DFT results

- (100)-oriented zinc telluride surface (F-43m), 18.3 Å slab, with a stepped cut in a cell of 6.12 × 6.12 Å: r2SCAN (remark: the clean faces are a reconstruction, which may need heat to form; may depend on the slab's thickness; on a k-mesh that may miss the band edges) theoretical slab Eg (incl. surface states) 2.18 eV
- Cl-covered monoclinic HfO2(-111) with 2.3 terminal (on-top) and 6.9 bridging Cl per nm², recoil ejection of HfCl from the surface, kick along the outward normal to the group HfCl as a whole with ligands that it shared with its neighbours, which has 4 Hf-O, 2 Hf-Cl and 2 Cl-Hf bonds to the surface and whose Hf lies 2.16 Å below the highest atom, 1.31 nm² cell at 0 K: r2SCAN (remark: on a coarse k-mesh that may miss the band edges) theoretical slab band gap before the recoil 3.66 eV
- initially bare Ge(100), with buckled dimers (p(2×2)), then modified (added O: 18.8 per nm²), recoil ejection of GeO from the surface, kick along the outward normal to the group GeO as a whole with ligands that it shared with its neighbours, which has 3 Ge-O and 1 O-Ge bonds to the surface and whose Ge lies 1.11 Å below the highest atom, 1.28 nm² cell at 0 K: r2SCAN (remark: on a coarse k-mesh that may miss the band edges) theoretical slab band gap before the recoil 1.46 eV